## MoCr3B4 (space group Imm2)
r2SCAN results
Drude plasma frequency: 2.37 eV
root mean square (RMS) electron velocity on the Fermi surface: 2.33 ×10⁵ m/s
resistivity–mean free path product (ρλ): 22.5 ×10⁻¹⁶ Ω m²
minimum unscreened plasma frequency: 2.24 eV
max. plasma freq.: 2.47 eV
figure of merit ρλ along the optimal transport axis: 20.8 ×10⁻¹⁶ Ω m²

## RuIr3 (space group Pm-3m)
r2SCAN results
Drude plasma frequency: 10.01 eV
root mean square (RMS) electron velocity on the Fermi surface: 7.90 ×10⁵ m/s
resistivity–mean free path product (ρλ): 4.06 ×10⁻¹⁶ Ω m²